## Hf0.5Zr0.5O2/SiO2/Si(001), Hf atom (bonded to 5 O at 2.00 to 2.11 Å; 2.1 Å from the defect's centre; 3.8 Å into the amorphous Hf0.5Zr0.5O2 from the SiO2/Hf0.5Zr0.5O2 interface nearest the channel's lower face) at an O vacancy (charge 0; 2.8 Å into the amorphous Hf0.5Zr0.5O2 from the SiO2/Hf0.5Zr0.5O2 interface nearest the channel's lower face) in a stack
DFT-HSE06 results
remark: one small model of the interface
ground-state IAO charge of Hf: 1.33 e

## bare Al(111), ordered monolayer of the carboxylic acid C7H6O2 (R-COOH → RCOO* + ½ H2, R = phenyl), 4.84 molecules per nm², 2 per cell
rev-vdW-DF2 results
average number of molecule–surface bonds: 2 per molecule
average O(molecule)–Al(surface) bond distance: 1.91 Å

## a-HfO2-coated a-In2O3, In atom (bonded to 4 O at 2.02 to 2.08 Å; 2.1 Å from the defect's centre; 3.7 Å into the amorphous In2O3 from the interface) at an O vacancy with added 2 H (charge +4; 5.2 Å into the amorphous In2O3 from the interface) in a stack
DFT-HSE06 results
remark: one small model of the interface; includes a wider rearrangement of the stack; an unsure alignment; the passivant doesn't stay bonded at the defect
ground-state IAO charge of In: 1.21 e

## product complex of the gas-phase protolysis YCp3 + HCOOH → Y(HCOO)Cp2 + CpH, spin multiplicity 1
PBE0-D3(BJ)//ωB97X-D3(BJ) results
remark: not checked against measurements
enthalpy minus the summed enthalpies of the isolated reactants, all at 298 K: -105.7 kJ/mol

## clean GaN (10-10), reaction NH3(g) → NH2* + H* (dissociative adsorption; NH2 goes to the Ga atom and H to the N atom) at two top atoms that face each other across a trough (bare Ga and bare N), lateral cell area of 1.32 nm²
ωB97M-V//r2SCAN+rVV10 results
remark: not checked against measurements
adsorption energy before reaction (negative if bound): -1.62 eV
E(product) − E(separated reactants): -1.71 eV

## amorphous In-Ga-Zn oxide (In:Ga:Zn = 1:3:6), O atom (bonded to 2 Ga and 1 Zn; 2.79 Å from the defect) at an O vacancy holding one H (charge -1; as H on metal; the missing O was bonded to 1 Ga and 3 Zn; nearest metals Zn at 1.9 Å, Zn at 2.0 Å, Ga at 2.1 Å, Zn at 2.7 Å and Ga at 2.8 Å)
DFT-r2SCAN results
remark: such values missed their lab check; a learned potential made the glass; metals trap two of the electrons, and in HSE06 such forms are almost never as stable as charge +1
NQCC C_Q for ¹⁷O: 4.90 MHz
EFG asymmetry parameter η: 0.49

## monoclinic HfO2 [P21/c], Nb on Hf's site next to Si on Hf's site, charge -1, spin 1, about C1 symmetry, nucleus: Hf with 7 O at 2.05 to 2.27 Å, 3.46 Å from the atom with the most spin
r2SCAN on HSE06 geometries results
Voronoi spin population of the atom: 0.008 electrons

## amorphous indium gallium zinc oxide with an atomic ratio of In:Ga:Zn = 2:1:3, Ga atom (bonded to 4 O; 3.98 Å from the defect) at interstitial H (charge -1; as H on metal; nearest metals In at 1.9 Å, In at 2.0 Å, In at 3.0 Å, Zn at 3.5 Å and Zn at 3.6 Å)
LAK on r2SCAN geometries results
remark: such values missed their lab check; a learned potential made the glass; usually not the lowest form at this charge; includes a lasting rearrangement of the glass
⁷¹Ga quadrupole coupling C_Q (eQV_zz/h): -13.1 MHz

## Pd_i in amorphous Ru80P20, largest interstitial voids as initial sites, relaxed, arithmetic mean over sites
PBEsol on r2SCAN geometries results
remark: not checked against measurements; a learned potential made the glass
E_sol vs. bulk Pd: 0.82 eV

## HBr-adsorbed β-Si3N4(10-10) (0.8 molecules/nm², initially bare), A = 1.32 nm² per surface cell
r2SCAN+rVV10 results
remark: a rebuilt layer, which a real surface needn't reach; from a provisional projection
ICOHP_avg,before of retained N–Si back bonds for surface N that ends up bonded to 1 added H: -10.63 eV
post-modification mean ICOHP of surviving back bonds to Si at surface N bonded to 1 added H: -8.66 eV

## pristine (110) surface of rutile TiO2, ordered monolayer of the phosphonic acid C7H9O3P (R-PO(OH)2 → RPO3H* + H*, R = benzyl, H* on a surface anion), areal density 2.61 nm⁻², 1-molecule supercell
BEEF-vdW on rev-vdW-DF2 geometries results
remark: not checked against measurements; sensitive to the slab's thickness
energy change per molecule on reaction of the gas with the uncoated surface (negative if energy is released): -2.17 eV

## polar Pca2₁ phase of HfO2 with 6.25 cat.% Al and 6.25 cat.% Ta, in-plane cell vectors of the polar phase's (001) plane scaled by -2% biaxial strain, own orientation of lowest energy, one special quasi-random Hf28Al2Ta2O64 cell
r2SCAN+rVV10 results
remark: not checked against measurements
shortest lattice parameter of the pseudocubic cell: 4.880 Å
intermediate axis length of the pseudocubic unit cell: 5.129 Å
pseudocubic long-axis length: 5.245 Å